Computed values

With r²SCAN+U shifted to the HSE06 gap, we obtain for B4BiMn3O12 in C2 a refractive index at 589 nm (perpendicular to the ab plane) of 1.88, a refractive index at 589 nm (at 3° from a) of 2.15 and a refractive index at 589 nm (at 3° from b) of 2.19. With r²SCAN+rVV10 shifted to the HSE06 gap, we obtain for BiK4La3S8 in R-3m a refractive index at 589 nm (across c) of 2.46 and a refractive index at 589 nm (along c) of 2.27. Calculations on Li4O6OsTc in C2 with r²SCAN shifted to the HSE06 gap yield a refractive index at 589 nm (at 9° from c) of 2.06, a refractive index at 589 nm (at 13° from a) of 2.41 and a refractive index at 589 nm (at 8° from b) of 3.13. With r²SCAN shifted to the HSE06 gap, we obtain for MnN2Na2 in Ibam a refractive index at 589 nm (along a) of 2.25, a refractive index at 589 nm (along b) of 2.14 and a refractive index at 589 nm (along c) of 3.07. Calculations on Sr2AlTaO6 in P4/mmm with r²SCAN shifted to the HSE06 gap yield a refractive index at 589 nm (across c) of 2.01 and a refractive index at 589 nm (along c) of 2.08. Calculations on CaCo2Mn4O12 in C2 with r²SCAN+U+rVV10 shifted to the HSE06 gap yield a refractive index at 589 nm (perpendicular to the ab plane) of 2.14, a refractive index at 589 nm (along b) of 2.55 and a refractive index at 589 nm (along a) of 2.57. Calculations on AgSbSe in Pnma with r²SCAN+rVV10 shifted to the HSE06 gap yield a refractive index at 589 nm (along a) of 3.50, a refractive index at 589 nm (along b) of 3.28 and a refractive index at 589 nm (along c) of 3.47. Calculations on ClI2Zr in Amm2 with r²SCAN+rVV10 shifted to the HSE06 gap yield a refractive index at 589 nm (along a) of 0.76, a refractive index at 589 nm (along b) of 2.19 and a refractive index at 589 nm (along c) of 2.28. Calculations on Ba2CsS5U in Immm with r²SCAN+rVV10 shifted to the HSE06 gap yield a refractive index at 589 nm (along a) of 2.39, a refractive index at 589 nm (along b) of 2.34 and a refractive index at 589 nm (along c) of 2.45. Calculations on N2PtSe2 in C2/m with r²SCAN+rVV10 shifted to the HSE06 gap yield a refractive index at 589 nm (perpendicular to the ab plane) of 2.86, a refractive index at 589 nm (along b) of 4.44 and a refractive index at 589 nm (along a) of 4.44. With r²SCAN+rVV10 shifted to the HSE06 gap, we obtain for BiBr6In2Rb in R3 a refractive index at 589 nm (across c) of 2.24 and a refractive index at 589 nm (along c) of 2.22. Calculations on La4N5Y in I4 with r²SCAN shifted to the HSE06 gap yield a refractive index at 589 nm (across c) of 3.33 and a refractive index at 589 nm (along c) of 3.06. Calculations on Lu(CO3)(OH) in P2_12_12_1 with r²SCAN shifted to the HSE06 gap yield a refractive index at 589 nm (along a) of 1.79, a refractive index at 589 nm (along b) of 1.73 and a refractive index at 589 nm (along c) of 1.78. With r²SCAN+rVV10 shifted to the HSE06 gap, we obtain for Ba2Se4Ti in Pnma a refractive index at 589 nm (along a) of 2.80, a refractive index at 589 nm (along b) of 2.87 and a refractive index at 589 nm (along c) of 2.74. With r²SCAN shifted to the HSE06 gap, we obtain for Ca4DyO(BO3)3 in Cm a refractive index at 589 nm (at 19° from c) of 1.71, a refractive index at 589 nm (along b) of 1.73 and a refractive index at 589 nm (at 30° from a) of 1.74. Calculations on As2Cs2O5 in P1 with r²SCAN shifted to the HSE06 gap yield a refractive index at 589 nm (at 24° from c) of 1.73, a refractive index at 589 nm (at 59° from b) of 1.74 and a refractive index at 589 nm (at 11° from a) of 1.82. Calculations on F5Mn6O7 in P1 with r²SCAN+U shifted to the HSE06 gap yield a refractive index at 589 nm (at 42° from b) of 2.12, a refractive index at 589 nm (at 22° from c) of 2.41 and a refractive index at 589 nm (at 47° from a) of 2.83. Calculations on Cl8H2KU in P-1 with r²SCAN+rVV10 shifted to the HSE06 gap yield a refractive index at 589 nm (at 38° from c) of 1.66, a refractive index at 589 nm (at 27° from a) of 1.70 and a refractive index at 589 nm (at 12° from b) of 1.73. Calculations on Br8H2NaPu in P-1 with r²SCAN+rVV10 shifted to the HSE06 gap yield a refractive index at 589 nm (at 28° from b) of 1.80, a refractive index at 589 nm (at 41° from a) of 2.35 and a refractive index at 589 nm (at 25° from c) of 2.48. Calculations on Cl6FLi4Mn in I-4m2 with r²SCAN+U shifted to the HSE06 gap yield a refractive index at 589 nm (across c) of 1.63 and a refractive index at 589 nm (along c) of 1.24. With r²SCAN+U shifted to the HSE06 gap, we obtain for AlB2Mn2O8Y in Pc a refractive index at 589 nm (at 4° from a) of 1.78, a refractive index at 589 nm (nearly perpendicular to the ab plane) of 1.81 and a refractive index at 589 nm (along b) of 1.83. With r²SCAN+rVV10 shifted to the HSE06 gap, we obtain for AuCa2P in R3m a refractive index at 589 nm (across c) of 2.95 and a refractive index at 589 nm (along c) of 3.30. With r²SCAN+U shifted to the HSE06 gap, we obtain for MnIn2GaO6 in P1 a refractive index at 589 nm (at 64° from b) of 2.05, a refractive index at 589 nm (at 6° from c) of 2.18 and a refractive index at 589 nm (at 23° from a) of 2.23. Calculations on B3LiS6Sr in Cc with r²SCAN shifted to the HSE06 gap yield a refractive index at 589 nm (at 13° from c) of 1.87, a refractive index at 589 nm (along b) of 2.28 and a refractive index at 589 nm (at 14° from a) of 2.29.